Computed values

rock-salt ZrN (Fm-3m), (110) surface, 6.5 Å film | GGA-PBE | mean distance to the nearest neighbour: 2.179 Å | distance between the film's outermost nuclei: 4.692 Å | shortest distance between two atoms: 2.161 Å
rock-salt sodium chloride (Fm-3m), (001) surface plane, 8.4 Å thick | DFT-LDA (remark: doubtful: it includes the strain energy of another functional's geometry) | surface energy: 0.25 J/m2; vs experiment: surface energy = 0.3 J/m² ((001) face, extrapolated to 0 K, cleavage or contact angle)
TiNbN2 (I4_1/amd), Ta_Nb defect, 10% Ta doping | r²SCAN | change in volume per atom: 0.103 %
Zr6CN5 (P2/m), neutral N_i defect, 24-atom simulation cell, with respect to the elemental phases | GGA-PBE (remark: doubtful: it includes the strain energy of another functional's geometry) | formation energy: 2.97 eV
MgZn3Ge4O12 (C2) | DFT-LDA | mean electron effective mass: 0.29 m_e
CSi7 (P1), neutral Si vacancy (site 6 of 7), under -0.75% of biaxial strain in the (001) plane (on the ordered crystal's own axes), 32-atom cell | r²SCAN | density of states within about 0.4 eV of the Fermi level: 0.190 states/eV per atom
copper, slab model of the (0001) surface, thickness of about 14 Å, with substitution of the outermost Cu by Co | DFT-LDA | net magnetic moment: 0.46 μB/atom
FeCoPtNi (Cm) | PET-OMat-S (machine-learned potential) | formation energy: -0.08 eV/atom
Na2CuAgCo4O8 (P-1) | revPBE | highest zone-centre vibration of the computed cell: 528.7 cm⁻¹ | energy of mixing from NaAgCo2O4 and NaCuCo2O4 in the C2/m structure: 8.711 meV/atom
CuPt-ordered GaP0.5As0.5 | PET-OMat-S+D3(BJ) (machine-learned potential) | formation energy: -0.34 eV/atom
Mn3Ga (P6_3/mmc), (0001) surface plane, 6.1 Å thick | DFT-LDA | net magnetic moment: 0.14 μB/atom
CsTlClI (P4mm), (110) surface plane, 7.0 Å thick | GGA-PBE | surface energy: 0.06 J/m2
pyrite-type CdSe2, neutral V_Se defect, 24-atom supercell | HSE06@PBE | calculated widest gap near the Fermi level: 1.397 eV | calculated gap between filled and empty levels: 1.397 eV
Hf2ZrSe6 (C2/m) | PBE+D3(BJ) | lattice constant a: 13.75 Å | lattice constant b: 3.725 Å | lattice constant c: 8.859 Å
FeB-type TiSi (Pnma), (100) surface, 6.5 Å film | CHGNet 0.3.0 (machine-learned potential) | surface energy: 1.59 J/m2
galena (lead sulfide) (Fm-3m), neutral V_Pb defect, 32-atom supercell, S-rich conditions | GGA-PBE | formation energy: 1.36 eV